Simulation summary

Within HSE12s, a (100)-oriented film of Ti2NbC (about 10 Å thick (on the ordered crystal's own axes), with Hf for the outermost Ti) is found to have a work function of 3.85 eV.
Within r²SCAN, the (11-20) surface of ScPdSi [P-6m2] (6.3 Å film) (remark: doubtful: the cells may differ in a second way, such as a distortion that only some of them made, so their differences needn't come from the stated change) is found to have a work function of 4.16 eV.